rutile TiO2, tantalum substitutional on titanium, total spin moment of 0 μB in the +1 charge state and 1 μB in the 0 charge state / HISS (remark: the carrier changes its orbital on the way; depends on the cell's size; such barriers missed their lab check, and real ones can be far lower) / activation barrier for capture of an electron at charge +1, Marcus model: 0.02 eV
interstitial H near the interface of Al2O3 on cation-terminated In0.5Ga0.5As(001), 0.4 Å into the amorphous Al2O3 from interface 1, the upper cation-terminated (001) face of In0.5Ga0.5As against Al2O3, bonded to 1 O at charge +1, bonded to 1 In at charge -1, Fermi level at the VBM of In0.5Ga0.5As, against H2 molecules / DFT-HSE06 (remark: one site in one model; the H stays a proton, with its electrons on the stack's own atoms; a charge may be bound only by the small cell; not checked against measurements) / formation energy of the 0 charge state: 0.78 eV
diamond-cubic Ge, carbon interstitial defect, at the measured lattice, charge +1, spin 1/2, about C2v symmetry, nucleus: Ge with 4 Ge at 2.44 to 2.45 Å, 7.31 Å from the atom with the most spin, mean of 4 alike / DFT-HSE06 / Voronoi spin population of the atom: 0.004 electrons / p-projected spin magnetization within the atom's PAW sphere: 0.002 electrons
aqueous cleavage of the Si-O bond of SiF-O at a corner of the prism Si6O9, on the edge between its two triangles, whose other corners bear H (a cluster model of SiO2) by F⁻, microsolvated by 3 extra waters, 1 mol/L etchant, associative route / ωB97M-V/SMD//B3LYP-D4 (remark: this method missed its lab check) / relative free energy of the product complex (PC) at 25 °C, with the sum of the isolated reactants set to zero: -7.4 kJ/mol